Simulation summary

Calculations on the reaction Hf(NMe2)4 → Hf(NMe2)3* + NMe2* (Hf(NMe2)4 = tetrakis(dimethylamido)hafnium) at a full inhibitor layer of pentanenitrile (bound by BuCN → C5H8N* + ½ H2; 2.5 per nm²) on clean ruthenium (0001) surface (in-plane cell area 1.57 nm², pressure of the gas 10 Pa) with transition-state theory on optB88-vdW//r2SCAN+rVV10 (remark: not checked against measurements; an unconfirmed saddle; the inhibitors move aside, over an unknown barrier; with estimated vibrations) yield a log10 of the surface reaction rate constant relative to the adsorbed state, k in s⁻¹, T = 250 °C of -4.3.
Calculations on the reaction WF6 → WF5* + F* at a full inhibitor layer of bis(dimethylamino)dimethylsilane (bound by SiMe2(NMe2)2 → SiC4H12N* + C2H6N*; 1.3 per nm²), less one molecule per cell, on clean tungsten (110) surface (in-plane cell area 1.48 nm², pressure of the gas 10 Pa) with transition-state theory on optB88-vdW//r2SCAN+rVV10 (remark: not checked against measurements; with estimated vibrations) yield a log10 of the surface reaction rate constant relative to the adsorbed state, k in s⁻¹, T = 400 °C of 9.8.
Calculations on the reaction N-H* + RuO4 → N-RuO3(OH)* on β-Si₃N₄(0001) covered with Cl (6.0 nm⁻²) and NH (6.0 nm⁻²) (in-plane cell area 1.50 nm², pressure of the gas 10 Pa) with transition-state theory on rev-vdW-DF2//r2SCAN+rVV10 (remark: this method missed its lab check on sticking probabilities; with estimated vibrations) yield a log10 of the surface reaction rate constant relative to the adsorbed state, k in s⁻¹, T = 250 °C of -17.3.
Calculations on the reaction O-[C3H9Si]* + Ru(EtCp)(dmpd) → O-Ru(EtCp)* + [C3H9Si]dmpd (Ru(EtCp)(dmpd) = (2,4-dimethylpentadienyl)(ethylcyclopentadienyl)ruthenium) at a full inhibitor layer of (dimethylamino)trimethylsilane (bound by SiMe3(NMe2) + H* → SiC3H9* + C2H7N; 2.8 per nm²), less one molecule per cell, on amorphous SiO₂ film surface with an areal OH density of 4.1/nm² (in-plane cell area 1.45 nm², pressure of the gas 10 Pa) with transition-state theory on HSE06-D3(BJ)//r2SCAN+rVV10 (remark: not checked against measurements; a higher saddle may lie on the way; from a constrained structure, not a true saddle; one patch of a glass that a learned potential made; the slab has a lower form; with estimated vibrations) yield a log10 of the surface reaction rate constant relative to the adsorbed state, k in s⁻¹, T = 250 °C of -15.6.
Calculations on the reaction Hf(NMe2)4 → HfC8H24N4(H)* (in which the surface's O-H bond parts, with what it took from the surface in brackets; Hf(NMe2)4 = tetrakis(dimethylamido)hafnium) at a full inhibitor layer of phenylphosphonic acid (bound by PhPO3H2 + OH* → PC6H5O3* + H* + H2O; 3.3 per nm²) on amorphous HfO₂ film surface with an areal OH density of 6.7/nm² (in-plane cell area 1.19 nm², pressure of the gas 10 Pa) with transition-state theory on optB88-vdW//r2SCAN+rVV10 (remark: not checked against measurements; one patch of a glass that a learned potential made; with estimated vibrations) yield a log10 of the surface reaction rate constant relative to the adsorbed state, k in s⁻¹, T = 250 °C of -2.7.
Calculations on the reaction [C2H5O]* + MoCl5 → Cl* + [C2H5O]MoCl4 at a full inhibitor layer of ethanol (bound by EtOH + OH* → C2H5O* + H2O; 3.4 per nm²) on amorphous WO₃ with 4.1 × 10¹⁴ OH/cm² (model of W native oxide) (in-plane cell area 1.46 nm², pressure of the gas 10 Pa) with transition-state theory on HSE06-D3(BJ)//r2SCAN+rVV10 (remark: not checked against measurements; a higher saddle may lie on the way; an unconfirmed saddle; one patch of a glass that a learned potential made; with estimated vibrations) yield a log10 of the surface reaction rate constant relative to the adsorbed state, k in s⁻¹, T = 400 °C of -4.3.
With transition-state theory on rev-vdW-DF2//r2SCAN+rVV10, we obtain for the reaction O-H* + Hf(NMe2)4 → O-Hf(NMe2)3* + HNMe2 (Hf(NMe2)4 = tetrakis(dimethylamido)hafnium) at a full inhibitor layer of butanethiol (bound by BuSH + OH* → C4H9S* + H2O; 5.8 per nm²), less one molecule per cell, on hydroxylated hexagonal La2O3(0001), with 10.0 OH per nm² (1.20 nm² cell, gas at 10 Pa) (remark: not checked against measurements; from a constrained structure, not a true saddle; the slab has a lower form; the surface has many forms, and lower ones may exist; with estimated vibrations) a log10 of the surface reaction rate constant relative to the adsorbed state, k in s⁻¹, T = 250 °C of -44.1.
Calculations on the reaction HfCp2Me2 → HfC11H13* + CH3* (HfCp2Me2 = bis(cyclopentadienyl)dimethylhafnium) at a full inhibitor layer of aniline (bound by aniline → C6H6N* + ½ H2; 5.4 per nm²) on clean copper (111) surface (in-plane cell area 1.48 nm², pressure of the gas 10 Pa) with transition-state theory on optB88-vdW//r2SCAN+rVV10 (remark: not checked against measurements; a surface atom is drawn up, over an unknown barrier; from a constrained structure, not a true saddle; the top may be a constrained point on the way into the layer; with estimated vibrations) yield a log10 of the surface reaction rate constant relative to the adsorbed state, k in s⁻¹, T = 250 °C of -27.2.
With transition-state theory on rev-vdW-DF2//r2SCAN+rVV10, we obtain for the reaction [C4H10O3P]* + Ru(tmm)(CO)3 → [C4H10O3P]Ru(tmm)(CO)2* + CO (Ru(tmm)(CO)3 = tricarbonyl(trimethylenemethane)ruthenium) at a full inhibitor layer of butylphosphonic acid (bound by BuPO3H2 → PC4H10O3* + ½ H2; 5.4 per nm²) on clean cobalt (0001) surface (in-plane cell area 1.47 nm², pressure of the gas 10 Pa) (remark: not checked against measurements; a structure isn't fully relaxed; from a constrained structure, not a true saddle; with estimated vibrations) a log10 of the surface reaction rate constant relative to the adsorbed state, k in s⁻¹, T = 250 °C of -53.8.
With transition-state theory on optB88-vdW//r2SCAN+rVV10, we obtain for the reaction MoCl5 → MoCl4* + Cl* at a full inhibitor layer of FC6H4NH2 (bound by FC6H4NH2 → C6H5NF* + ½ H2; 2.6 per nm²), less one molecule per cell, on clean molybdenum (110) surface (in-plane cell area 1.54 nm², pressure of the gas 10 Pa) (remark: not checked against measurements; its electronic state is in doubt; with estimated vibrations) a log10 of the surface reaction rate constant relative to the adsorbed state, k in s⁻¹, T = 400 °C of 10.9.
With transition-state theory on rev-vdW-DF2//r2SCAN+rVV10, we obtain for the reaction Hf(NMe2)4 → C8H23HfN4* + H* (by C-H scission; Hf(NMe2)4 = tetrakis(dimethylamido)hafnium) at a full inhibitor layer of butanethiol (bound by BuSH → C4H9S* + H*; 2.5 per nm²) on clean TiC (100) facet (in-plane cell area 1.21 nm², pressure of the gas 10 Pa) (remark: not checked against measurements; an unconfirmed saddle; with estimated vibrations) a log10 of the surface reaction rate constant relative to the adsorbed state, k in s⁻¹, T = 250 °C of 0.5.
With transition-state theory on rev-vdW-DF2//r2SCAN+rVV10, we obtain for the reaction O-[C6H11]* + MoCl5 → O-MoCl4* + [C6H11]Cl* at a full inhibitor layer of 3-hexyne (bound by hexyne + H* → C6H11*; 2.8 per nm²), less one molecule per cell, on Co native oxide surface model: wurtzite CoO(0001), 5.7 OH/nm², all bridging (in-plane cell area 1.40 nm², pressure of the gas 10 Pa) (remark: not checked against measurements; an unconfirmed saddle; its electronic state is in doubt; this method nearly closes the oxide's gap; with estimated vibrations) a log10 of the surface reaction rate constant relative to the adsorbed state, k in s⁻¹, T = 400 °C of -3.9.